- a-In-Ga-O (cation ratio In:Ga = 3:1), In atom (bonded to 5 O at 2.10 to 2.23 Å), defect-free, quenched sample 7: LAK on r2SCAN geometries (remark: such values missed their lab check, which had only other elements; a learned potential made the glass) ¹¹⁵In NQCC (C_Q) 183 MHz
- amorphous In-Ga-Zn oxide (In:Ga:Zn = 2:3:1), In atom (with a share of the trapped electrons; neighbours O at 2.31, 2.39, 2.41 and 2.45 Å; nearest metal Ga at 3.32 Å; 2.78 Å from the defect) at interstitial H (charge -1; as a hydroxyl; nearest metals Zn at 2.4 Å, Ga at 2.6 Å, In at 2.7 Å, In at 2.8 Å and Ga at 3.0 Å): r²SCAN (remark: such values missed their lab check, which had only other elements; a learned potential made the glass; it may ionize in a larger cell; metals trap two of the electrons, and in HSE06 such forms are almost never as stable as charge +1) ¹¹⁵In NQCC (C_Q) 143 MHz, η (EFG) 0.58